Computed values

1. gas-phase reaction MoCl5(OMe) → MoCl5 + OMe: ωB97M(2)//PBE0-D3(BJ) (remark: not checked against measurements) bond dissociation energy at 298 K (as an enthalpy) 205.0 kJ mol⁻¹